When a H–Ca defect pair (H_i–Ca_Al) in alpha-Al2O3 (charge -1, spin 1/2, about C1 symmetry, nucleus: H with 2 Al at 1.91 to 1.99 Å and 6 O at 1.98 to 2.15 Å, part of the defect and with the most spin) is calculated with HSE06 (remark: this charge is never the stable one), the isotropic ¹H HFCC a_iso is 1404 MHz, the axial component b of the ¹H hyperfine tensor (with A∥ = a + 2b) is 7.34 MHz, the Voronoi spin population of the atom is 0.659 electrons, the atomic s spin population ρ_s (PAW sphere) is 0.365 electrons and the p-orbital spin population in the atom's PAW sphere is 0.001 electrons.